[DFT (r2SCAN)] Cu3Hf3S8 [R-3m]: mean net atomic charge of Cu from Bader analysis = 0.67 e, mean net atomic charge of Hf from Bader analysis = 2.23 e, mean net atomic charge of S from Bader analysis = -1.09 e
[r2SCAN+rVV10] C4H16In2N2S7Sb2 [C2/c, monoclinic]: energy above the convex hull = 47 meV atom⁻¹, cohesive energy per atom = 3.67 eV atom⁻¹, ρ_calc = 2.80 g/cm^3, energy of formation including the spin-orbit interaction = -0.332 eV atom⁻¹